{"compound": "the aqueous oxidation of the Ge-Si bond of GeH-Si at a corner of a ten-atom cage cut from silicon and capped with H, as on a (111) face, with Si elsewhere (a cluster model of SiGe) by peracetic acid", "system": "3 further explicit waters, etchant at 1 mol/L, multistep oxidation", "method": "r2SCAN-D4/SMD//B3LYP-D4", "remark": "this method missed its lab check", "G(reactant complex) − G(separated reactants) at 25 °C [kJ/mol]": 25.0, "G(TS1) − ΣG(isolated reactants) at 25 °C (Si–O bond formation and 2 H transfers) [kJ/mol]": 83.1, "relative Gibbs energy of the intermediate (bond unbroken, 25 °C, separated reactants = 0) [kJ/mol]": 78.9, "Gibbs energy of the second transition state relative to the separated reactants (Ge-O forms, Ge-Si breaks, O-O breaks and 2 H transfers, 25 °C) [kJ/mol]": 69.8, "relative Gibbs energy of the post-reaction complex (25 °C, separated reactants as zero) [kJ/mol]": -365.7}
{"compound": "aqueous cleavage of the Si-N bond of Si(OH)2-NH in the ring Si(OH)2NH(SiH2NH)3 (a cluster model of silicon nitride) by water", "system": "+3 explicit H2O, pure H2O, associative", "method": "ωB97M-V/SMD//B3LYP-D4", "remark": "this method missed its lab check", "G(reactant complex) − G(separated reactants) at 25 °C [kJ/mol]": 11.6, "activation free energy from the separated reactants to the first transition state (Si–O bond formation) at 25 °C [kJ/mol]": 61.3, "ΔG of the first intermediate (adduct) vs. separated reactants at 25 °C [kJ/mol]": 58.5, "TS2 free energy vs. free reactants (3 H transfers, 25 °C) [kJ/mol]": 87.3, "ΔG of the second intermediate vs. separated reactants (adduct, 25 °C) [kJ/mol]": 39.6, "Gibbs free energy of TS3 (Si-N bond cleavage) relative to the separated reactants at 25 °C [kJ/mol]": 40.4}
{"compound": "aqueous cleavage of the Si-Si bond of Si(OSiH3)2(SiH3)-SiH3 (a cluster model of silicon under its native oxide) by HF", "system": "with 3 extra explicit water molecules and 1 M etchant, via an associative route", "method": "r2SCAN-D4/SMD//B3LYP-D4", "remark": "this method missed its lab check", "G(reactant complex) − G(separated reactants) at 25 °C [kJ/mol]": 36.9, "G(TS1) − ΣG(isolated reactants) at 25 °C (Si–F bond formation and 2 H transfers) [kJ/mol]": 45.4, "free energy of the adduct intermediate relative to the isolated reactants at 25 °C [kJ/mol]": 46.9, "G_rel of TS2 (Si–Si scission + 2 H transfers, 25 °C, zero at isolated reactants) [kJ/mol]": 79.2, "relative Gibbs energy of the post-reaction complex (25 °C, separated reactants as zero) [kJ/mol]": -90.9}
{"compound": "the aqueous cleavage of the Ge-Cl bond of Ge(OH)3-Cl by acid hydrolysis with H3O⁺", "system": "3 further explicit waters, etchant at 1 mol/L, associative path", "method": "r2SCAN-D4/SMD//B3LYP-D4", "remark": "this method missed its lab check; probably too high, as the hydronium must stay beside the bond", "G(reactant complex) − G(separated reactants) at 25 °C [kJ/mol]": 26.0, "activation free energy from the separated reactants to the first transition state (Ge–O bond formation) at 25 °C [kJ/mol]": 43.9, "ΔG of the first intermediate (adduct) vs. separated reactants at 25 °C [kJ/mol]": 36.3, "ΔG of the second intermediate vs. separated reactants (adduct, 25 °C) [kJ/mol]": 55.9, "Gibbs free energy of TS3 (Ge-Cl bond cleavage) relative to the separated reactants at 25 °C [kJ/mol]": 69.9, "relative Gibbs energy of the post-reaction complex (25 °C, separated reactants as zero) [kJ/mol]": 44.7}